DFT results

compound, space group, theory, band gap Eg including spin-orbit coupling (r2SCAN) [eV]
Ag2HgBr3Cl, Cm, r²SCAN+SOC, 1.11